First-principles data

B2 InPd, Ta_In defect, 1 of 16 replaced
functional: r2SCAN+SOC
remark: doubtful: it includes the strain energy of another functional's geometry
substitution energy E_sub: 1.3 eV